crystal & case & theory & remark & result \\
\hline
amorphous indium-gallium oxide (1:2 In:Ga) & Ga atom (bonded to 6 O at 1.89 to 2.08 Å), sample 8, generated by quenching, no defect introduced & HSE06 on r²SCAN geometries & such values missed their lab check; a learned potential made the glass; the sign means little, as η is near 1 & ⁷¹Ga QCC (C_Q) -10.2 MHz \\
amorphous gallium-zinc oxide (5:1 Ga:Zn) & Ga atom (bonded to 5 O; 3.52 Å from the defect) at an O vacancy with one H 2.9 Å away (charge -1; as H on metal; the missing O was bonded to 3 Ga; the metals nearest to the vacant site are Ga at 1.6 Å, Ga at 1.6 Å, Ga at 2.1 Å, Ga at 3.4 Å and Ga at 3.4 Å) & r²SCAN & such values missed their lab check; a learned potential made the glass; metals trap two of the electrons & ⁷¹Ga QCC (C_Q) -8.4 MHz; electric field gradient asymmetry parameter 0.78 \\
Ga$_{2}$O$_{3}$ in the amorphous state & Ga atom (bonded to 4 O; 3.90 Å from the defect) at an O vacancy holding one H (charge +1; as H on metal; the missing O was bonded to 3 Ga; nearest metals Ga at 2.0 Å, Ga at 2.0 Å, Ga at 2.2 Å, Ga at 3.1 Å and Ga at 3.3 Å) & HSE06 on r²SCAN geometries & such values missed their lab check; a learned potential made the glass & ⁷¹Ga QCC (C_Q) -20.6 MHz \\
amorphous Ga-Zn oxide (Ga:Zn = 2:1) & Ga atom (bonded to 4 O at 1.86 to 1.91 Å), defect-free, quenched sample 6 & r²SCAN & such values missed their lab check; a learned potential made the glass & ⁷¹Ga QCC (C_Q) -18.8 MHz; electric field gradient asymmetry parameter 0.62 \\
amorphous indium-gallium oxide (1:5 In:Ga) & Ga atom (bonded to 5 O; 3.60 Å from the defect) at an O vacancy holding one H (charge -1; as H on metal; the missing O was bonded to 3 Ga; nearest metals Ga at 1.6 Å, Ga at 1.8 Å, Ga at 2.5 Å, Ga at 3.4 Å and Ga at 3.6 Å) & r²SCAN & such values missed their lab check; a learned potential made the glass; metals trap two of the electrons, and in HSE06 such forms are almost never as stable as charge +1 & ⁷¹Ga QCC (C_Q) -16.6 MHz; electric field gradient asymmetry parameter 0.57 \\
amorphous InGaZnO_x (In/Ga/Zn molar ratio 1/4/1) & Ga atom (with a share of the trapped electrons; neighbours O at 1.86, 1.87 and 2.03 Å; nearest metal Ga at 2.60 Å; 2.44 Å from the defect) at interstitial H (charge -1; as a hydroxyl; nearest metals Ga at 2.4 Å, Ga at 2.4 Å, Ga at 2.5 Å, In at 2.6 Å and Ga at 2.8 Å) & LAK on r²SCAN geometries & such values missed their lab check; a learned potential made the glass; metals trap two of the electrons, and in HSE06 such forms are almost never as stable as charge +1; includes a lasting rearrangement of the glass & ⁷¹Ga QCC (C_Q) 28.3 MHz; electric field gradient asymmetry parameter 0.57 \\
amorphous InGaZnO_x (In/Ga/Zn molar ratio 2/3/1) & Ga atom (bonded to 4 O; 3.22 Å from the defect) at an O vacancy holding two H (charge 0; as two H on metals; the missing O was bonded to 1 In and 2 Ga; nearest metals Ga at 2.0 Å, In at 2.1 Å, Ga at 2.5 Å, In at 3.0 Å and Ga at 3.4 Å) & LAK on r²SCAN geometries & such values missed their lab check; a learned potential made the glass & ⁷¹Ga QCC (C_Q) -19.8 MHz \\
amorphous In-Ga oxide (In:Ga = 1:1) & Ga atom (bonded to 5 O; 3.71 Å from the defect) at an O vacancy (charge +2; the missing O was bonded to 1 In and 2 Ga; nearest metals Ga at 1.9 Å, Ga at 2.1 Å, In at 2.4 Å, In at 3.4 Å and In at 3.6 Å) & HSE06 on r²SCAN geometries & such values missed their lab check; a learned potential made the glass & ⁷¹Ga QCC (C_Q) -16.8 MHz \\